Calculated properties

| compound | symmetry | case | functional | result | measured |
|---|---|---|---|---|---|
| cubic TiFeBe4 | F-43m | - | r2SCAN | volume per atom 9 Å^3/atom | - |
| tetragonal Li4Ga2GeAs2 | I-4m2 | - | r2SCAN | theoretical density 4.05 g/cm3; ΔE vs. competing phases 13 meV/atom; cohesive energy E_c 2.98 eV per atom | - |
| orthorhombic InBr | Cmcm | along: 0 1 0 | r²SCAN+rVV10 | peak tensile stress σ_max of the ideal crystal 1.8 GPa; tensile strain at maximum stress 16 % | - |
| hexagonal Cu2Te | P6/mmm | - | r2SCAN | theoretical density 6.07 g/cm3; ΔE vs. competing phases 158 meV/atom; cohesive energy E_c 3.27 eV per atom; D(E_F) 0.33 per eV per atom | Cu2Te (hexagonal, P6/mmm): density 7.27 g/cm³; Cu2Te (phase not stated): cohesive energy 3.18 eV per atom (heats of formation) |
| TiNbSi | P4/nmm | - | r2SCAN | maximum atomic magnetic moment μ_max 0.42 Bohr magnetons; magnetic polarization J 0.00 T; abs(P(E_F)) 0.0 %; energetic preference for ferromagnetism over the lowest-lying alternative ordering -6.3 meV per magnetic atom | - |
| Mg2Cr4SeS7 | R3m | transition: Curie | r²SCAN fit to orders, mean field | Curie temperature T_C in the mean-field approximation (energy-mapping method) 198 K | - |
| monoclinic Na3LuSnO5 | C2/m | - | r2SCAN | net magnetic moment μ 0.0 Bohr magnetons per atom | - |
| cubic Sr2NiH4 | P213 | - | DD-r²SCANH with spin-orbit coupling | DD-r2SCANH minimum direct gap minus fundamental gap 0.00 eV | - |
| tetragonal EuRu2Sb2 | I4/mmm | - | r2SCAN | maximum atomic magnetic moment μ_max 6.87 Bohr magnetons; magnetic polarization J 0.74 T; abs(P(E_F)) 33 %; energetic preference for ferromagnetism over the lowest-lying alternative ordering 2 meV per magnetic atom | - |
| tetragonal Li2AgVO4 | I-42m | - | r²SCAN+rVV10, under hydrostatic pressure | bulk modulus under hydrostatic pressure 66 GPa | - |
| monoclinic BeIn2At4 | P21 | gap: HSE06, wavelength: 589, thickness: 500 | PBE with spin-orbit coupling, by independent particles and with the shift to HSE06's gap, where absorption reaches 1 per μm | photon energy at α = 1 × 10⁴ cm⁻¹ including spin-orbit coupling (SOC) 2.13 eV | - |
| monoclinic SiI2Cl | C2/m | - | rev-vdW-DF2 | calculated band-gap energy 3.0 eV | - |